Computed values

aminated monoclinic HfO2(001) with 3.8 × 10¹⁴ cm⁻² bridging NH2 and 3.8 × 10¹⁴ cm⁻² bridging OH, HfCl4 adsorbed on a full inhibitor layer of aniline (bound by aniline + NH2* → C6H6N* + NH3; 3.8 per nm²), 1.06 nm² surface unit cell by optB88-vdW//r2SCAN+rVV10 (remark: not checked against measurements; the slab has a lower form) => non-dissociative adsorption energy (negative if bound) -0.71 eV